| crystal | case | functional | result |
|---|---|---|---|
| 3C-SiC | interstitial gold atom (Auᵢ) | DD-RSH-CAM | minimum Au–C interatomic distance in charge state +1 2.05 Å |
| diamond (C) | gold on a lattice site (Au(C)) | hybrid DFT (HSE06) | minimum Au–C interatomic distance in charge state +2 1.88 Å; off-center displacement of Au (charge state +2) 0.07 Å; minimum Au–C interatomic distance in charge state +1 1.88 Å; off-center displacement of Au (charge state +1) 0.05 Å; minimum Au–C interatomic distance in charge state 0 1.89 Å; off-center displacement of Au (charge state 0) 0.00 Å |